Calculated properties

Formula, Space group, System, Functional, Result
Ba14Cu2In4N7(012) surface, P2/m, "BaCuN2 termination above Ba and, on the other side, Ba termination above Ba, Ba and BaN", r²SCAN+rVV10, mean surface energy 0.47 J/m²; mean tensile surface stress averaged over directions 0.7 N/m
CuTe2Br, P21/c, -, r²SCAN+rVV10, formation energy -0.24 eV per atom